Computed values

formula; case; functional; remark; Ti 2p3/2 binding energy shift relative to the substrate peak [eV]
bare TiN (100) substrate; "surface Ti atom (bonded to 5 N, and to C of the adsorbate; level with the adsorbate-free surface's top heavy atom) beside intact adsorbed acetone, surface coverage 0.86 nm⁻²"; RPBE ΔSCF on r2SCAN+rVV10 geometries; its lab check passed, but had no case like this; 0.15
pristine C54 TiSi2(001); "surface Ti atom (bonded to 7 Si, and to N of the adsorbate; 0.2 Å above the adsorbate-free surface's top heavy atom; one of 2 alike) beside reacted Sn(NMe2)4 (split into C2H6NSn (on Si and Ti), 2 × C2H6N (on Ti) and C2H6N (on Si)), surface coverage 0.64 nm⁻²"; RPBE ΔSCF on r2SCAN+rVV10 geometries; "its lab check passed, but had no case like this; the thin slab distorts; the surface is metastable, as it has a lower form; other products may be lower"; 0.75